Calculated properties

formula; space group; theory; remark; result
TiRhPtZn; I-4m2, #119; DFT (r2SCAN); -; volume 14.3 Å³ per atom
Hf₂ZrS₂Se₄; C2/m, #12; DFT (LDA); doubtful; electron band mass 0.46 m0